DFT results

crystal  symmetry  system  method  result
ordered GaP$_{0.875}$As$_{0.125}$  Fmm2  -  revPBE0  theoretical widest gap near the Fermi level 2.984 eV; theoretical gap between filled and empty levels 2.984 eV
ordered Sn$_{0.5}$Ge$_{0.5}$SSe  P2$_{1}$/m  atomically thin sheet, 3L  r²SCAN+rVV10  hole mass (harmonic mean over directions) 0.444 m_e